DFT results

| compound | symmetry | method | energy at which optical absorption first reaches 10 per micrometre [eV] | 589 nm reflectivity [%] | refractive index at 589 nm | imaginary refractive index (589 nm) | refractive index at 193 nm | imaginary refractive index (193 nm) |
|---|---|---|---|---|---|---|---|---|
| Ag2 S3 Se1 Sn1 Sr1 | P2 | evGW0@r²SCAN | 2.890 | 21.65 | 2.740 | 0.021 | 2.346 | 1.690 |